First-principles data

Crystal & Space group & Case & Functional & Remark & Result \\
\hline
NaNCO & R3m & -1.2% biaxial strain in the (0001) plane & GW (G0W0 from PBE) & - & calculated energy band gap 7.65 eV \\
Fe$_6$Al$_2$GaB$_6$ & C2/m, #12 & - & PBEsol & - & electronic DOS in a window of about ±0.4 eV centered on the Fermi energy 0.498 states/eV per atom; near-E$_F$ spin polarization -10.73 %; largest single-site spin moment (m$_{max}$) 1.236 μ_B \\
ScHfP$_2$ & R$\bar{3}$m, #166 & - & PBEsol & - & cell parameter a 3.676 Å; c-axis length 18.12 Å; D$_{calc}$ 6.704 g cm⁻³; mean nearest-neighbour (NN) spacing 2.602 Å \\
MgHg$_2$Zn$_2$Te$_5$ & C222, #21 & - & PBEsol & doubtful: it relaxed to a cell whose proportions differ from the given one's by over 8% & hole effective mass (harmonic mean over directions) 0.107 mₑ; energy relative to the I$\bar{4}$m2 ordering 0.919 meV atom⁻¹ \\
HfZrTaTe$_6$ & Cm, #8 & - & rVV10 & - & electronic DOS in a window of about ±0.2 eV centered on the Fermi energy 0.492 states/eV per atom; Hill shear modulus 20.43 GPa; polycrystalline Young's modulus (Hill) 50.43 GPa; Poisson's ratio (Hill) 0.234 \\
HfNb$_2$WC$_4$ & R3m, #160 & - & HSE12s & - & calculated energy band gap 0.00 eV \\
Ta$_2$NbW$_5$ & Fmmm, #69 & - & PBEsol+DMFT & - & calculated energy band gap 0.00 eV \\
CdZn$_4$S$_2$Se$_3$ & Imm2, #44 & - & HSE06 & - & cell parameter a 3.999 Å; b-axis length 4.015 Å; c-axis length 28.53 Å; D$_{calc}$ 4.894 g cm⁻³; mean nearest-neighbour (NN) spacing 2.428 Å; minimum distance from Se to its nearest neighbors 2.460 Å \\